According to BEEF-vdW, the Rh₃Cu (112̄0) surface (space group R3̄m) (4.0-Å-thick slab) has a density of electronic states g(E) within roughly 0.2 eV on either side of the Fermi level of 1.913 states/eV per atom.

At the DFT (r2SCAN) level, the Mg₄RhPd₂Au (112̄0) surface (space group R3̄m) (11.1-Å-thick slab) shows a density of electronic states g(E) within roughly 0.2 eV on either side of the Fermi level of 0.352 states/eV per atom.

According to hybrid DFT (HSE06), the (100) surface of Nb2S (space group C2/m) (20.4 Å film) has a density of electronic states g(E) within roughly 0.2 eV on either side of the Fermi level of 0.412 states/eV per atom.

At the SG4 level, the Hf₆Sn₂Ge (101̄0) surface (space group P6̄2m) (19.6-Å-thick slab) shows a density of electronic states g(E) within roughly 0.2 eV on either side of the Fermi level of 0.693 states/eV per atom.

According to DFT (r2SCAN), a (100) film of Hf3Al2 (about 11 Å thick, with In for the outermost Al) has a density of electronic states g(E) within roughly 0.2 eV on either side of the Fermi level of 0.969 states/eV per atom.

At the DFT (r2SCAN) level, the Mg₆Ir₂Ag (112̄0) surface (space group P3̄m1) (9.1-Å-thick slab) shows a density of electronic states g(E) within roughly 0.2 eV on either side of the Fermi level of 0.445 states/eV per atom.

At the TM level, a (100) film of ZrPd2Zn2 (about 11 Å thick (on the ordered crystal's own axes), with Au for the outermost Pd) shows a density of electronic states g(E) within roughly 0.2 eV on either side of the Fermi level of 0.694 states/eV per atom.

At the hybrid DFT (HSE06) level, Ca₅PdAu₄ (space group P4/mmm) (remark: doubtful) shows a density of electronic states g(E) within roughly 0.2 eV on either side of the Fermi level of 0.532 states/eV per atom.

At the DFT (PBEsol) level, a thin (100)-oriented layer of MgAgCu₂ (t_film ≈ 10 Å, surface ∥ parent {110}_tet, Pd replacing the outermost Ag) (remark: doubtful) shows a density of electronic states g(E) within roughly 0.2 eV on either side of the Fermi level of 0.324 states/eV per atom.

According to DFT (r2SCAN), the NbVSi (001) surface (space group Pnma) (15.7-Å-thick slab) has a density of electronic states g(E) within roughly 0.2 eV on either side of the Fermi level of 0.558 states/eV per atom.

According to hybrid DFT (HSE06), the full-Heusler MnCu₂In (110) surface (4.3-Å-thick slab) has a density of electronic states g(E) within roughly 0.2 eV on either side of the Fermi level of 0.300 states/eV per atom, a spin polarisation in the vicinity of the Fermi level of -14.66 % and a max. atomic spin moment ms of 4.514 μ_B.

According to DFT (r2SCAN), Ti₂CrIr (space group Fm3̄m) has a density of electronic states g(E) within roughly 0.2 eV on either side of the Fermi level of 0.652 states/eV per atom, a mean Fermi speed of 3.603 10⁵ m/s, a spin polarisation in the vicinity of the Fermi level of -77.55 % and a max. atomic spin moment ms of 1.750 μ_B.